First-principles data

Crystal; Method; Remark; Thermochemical threshold Eth(0 K) [eV]
I⁻ production by DEA to gas-phase SI2 with SI as the neutral fragment; B2GP-PLYP-D3(BJ)//ωB97X-D3(BJ); not checked against measurements; -1.36